First-principles data

[HSE06] O vacancy in the vicinity of the a-HfO₂/a-La₂O₃ interface, 5.4 Å into the amorphous HfO2 from interface 1, at a site bonded to 3 Hf (remark: one site in one model; the carrier is trapped on other atoms nearby; this method missed its lab check): one third of the trace of the 177Hf hyperfine tensor A, atom with the most spin, charge state -1 = -11.9 MHz
[HSE06-D3(BJ)//r2SCAN+rVV10 with a CCSD(T) cluster correction] Si(110) with a single fluorine atom chemisorbed on each first-layer silicon atom, etch step (*Si)SiF3 + H2O(g) → *SiH + SiF3(OH)(g) (H2O breaking the last Si-Si back bond; once the site has reacted with 2 F2), 1.25 nm² cell (remark: r2SCAN+rVV10 missed its lab check on barriers): E_act (adsorbed reactants → TS) = 0.98 eV, ETS (relative to separated reactants) = 0.77 eV
[r2SCAN] AlN [F-43m], (111) surface, 20.2 Å slab, relaxed in the 1×1 cell, cut between atomic planes 1.89 Å apart, with Al outermost on one side and N on the other, on the side cut with Al outermost, for the N atom 0.62 Å below the outermost atom (remark: may depend on the slab's thickness): vertical shift from the bulk lattice site (positive towards the vacuum) = 0.01 angstrom, in-plane displacement from the bulk position = 0.00 angstrom, QTAIM atomic charge = -2.55 e, d_min(N-Al) = 1.888 angstrom, site-resolved magnetic moment = 0.03 Bohr magnetons
[r2SCAN] Ca-Ti co-doped h-BN-like AlN (8.33% Ca, 8.33% Ti of cation sites), constrained to be planar, clamped to the wurtzite phase's (0001) plane at 0% biaxial strain, one quasi-random Al40Ca4Ti4N48 cell (remark: not checked against measurements): a-axis lattice parameter = 3.184 angstrom, c-axis length = 4.489 angstrom
[r2SCAN+rVV10] anatase TiO₂(001) without adsorbates, etch step HCl(g) → Cl (on 1 Ti) + H (on 1 O), with the surface's Ti-O parted (HCl splitting its H-Cl bond, starting over Ti and O), 1.28 nm² cell (remark: not checked against measurements; the surface is metastable, as it has a lower form): reaction energy from the separated reactants to the product = -2.24 eV
[LC-ωPBE-D3(BJ)/SMD//B3LYP-D4] Si–O bond hydrolysis of Si(OH)₃-OH in water, 6 further explicit waters, in pure water, an alternative to the lowest path found, associative path (remark: this method missed its lab check): activation free energy at 25 °C (largest rise from the reactants or any earlier minimum) = 79.1 kJ mol⁻¹
[HSE06 ΔSCF on r2SCAN+rVV10 geometries] hydroxyl-covered m-HfO₂(1̄11) with terminal OH at 2.3/nm², bridging OH at 2.3/nm² and H₂O at 2.3/nm², C atom (in C8H25N4Sn; bonded to 3 H and N; C-N 1.47 Å; one of 2 alike) of reacted Sn(NMe2)4 (turned into C8H25N4Sn (with H from the slab, on Hf and O)), coverage 0.76 per nm² (remark: not checked against measurements; other products may be lower): ΔEB(C 1s) vs. gas-phase Sn[N(CH3)2]4 (C bonded to 3 H and N) = -0.10 eV
[r2SCAN+rVV10] a rearranged form of bare C54-TiSi2(001), after adsorbing 3.8 O per nm², 1.57 nm² cell (remark: a rebuilt layer, which a real surface needn't reach; from a provisional projection): mean ICOHP of the intact back bonds to Si, Ti before the modification (surface Si bonded to 1 O of the added atoms) = -2.86 eV, mean ICOHP of the intact back bonds to Si, Ti after the modification (surface Si bonded to 1 O of the added atoms) = -2.92 eV
[ωB97M-V/SMD//B3LYP-D4] H2O attack on the Si–Si bond of the silicon model cluster SiH₃–SiH₃ in aqueous solution, no further explicit waters, etchant at 1 mol/L, direct path with no adduct (remark: this method missed its lab check; a structure keeps a stray imaginary mode): relative Gibbs energy of the pre-reactive complex (25 °C, separated reactants as zero) = 10.6 kJ mol⁻¹
[rev-vdW-DF2] SiH3CH3 adsorbed on Si-terminated TaSi2(10-12) precovered with 7.9 CH3 per nm², 1.53 nm² cell (remark: the surface itself rearranges; the layer rearranges into a lower form than its reference; an adsorbed state may be short-lived): Bader net charge Q_ads = -0.44 e, ΔΦ_ads = 0.26 eV, highest harmonic wavenumber of the adsorbate = 3036 cm^-1
[RPBE on r2SCAN geometries] cubic Ni₃Si [Pm3̄m, cubic], Pd(Ni) (remark: not checked against measurements): heat of solution of palladium (references: bulk Pd and bulk Ni) = 0.39 eV
[RPBE//r2SCAN+rVV10] surface of amorphous InGaZnO₄, initially clean, with HCl adsorbed at an areal density of 3.4 nm⁻², reaction HCl(g) → HCl(surface, split or whole), 1.16 nm² cell (remark: not checked against measurements; a rebuilt layer, which a real surface needn't reach; one patch of a glass that a learned potential made): coverage-averaged reaction energy, 0 → this coverage = -1.62 eV, mean ΔE_rxn from 1.7 nm⁻² up to this coverage = -1.53 eV
[rev-vdW-DF2] bare GaN(10-10), band of the antisymmetric C-H stretch of CH3 bonded to N (the highest in wavenumber of 3 such; 2 modes per cell) at the reacting site after the step Hf(NMe2)4 → Hf(NMe2)3* + NMe2*, 1.0 nm² cell (remark: not checked against measurements; the product may have lower forms): out-of-plane IR intensity per cell = 0.2 km/mol
[RPBE on rescaled rev-vdW-DF2 geometries] Ni/Si-terminated NiSi(010) with one Ni atom 0.1 Å below the surface replaced by Ga, axes b < a < c, Ga relaxes off the site (remark: the same calculation in rev-vdW-DF2 missed its lab check on pure metals): E_sub (Ga from GaH₃(g) − 3/2 H₂(g), Ni to FM bulk Ni) = -0.74 eV, seg. energy (ref. like site at depth 5.0 Å, negative favors this site) = -1.97 eV
[r2SCAN ΔSCF on HSE06 geometries] bilayer of a-HfO₂ on top of a-SiO₂, added O atom (bonded to 2 O at 1.43 to 1.44 Å with an angle of 104°; 5.4 Å into the amorphous HfO2 from the interface) at interstitial O (charge +2; 5.4 Å into the amorphous HfO2 from the interface) in a stack (remark: atoms' shifts narrowly missed their lab check; one small model of the interface; includes a wider rearrangement of the stack; a final state kept from drawing electrons into an empty level): O 1s core-level shift with respect to the mean binding energy in the interior of a-HfO₂ without the defect = 4.68 eV
[r2SCAN] added oxygen atom in amorphous WN, in one cell, at the highest saddle of the easiest endless path, with nearby atoms W 2.02, W 2.10, W 2.16, W 2.28 Å away, without zero-point energy (remark: not checked against measurements; one hop may have a higher saddle; an unconverged hop may be higher; for H in metallic glasses such barriers are mostly above the measured ones; a learned potential made the glass): activation energy for diffusion = 2.64 eV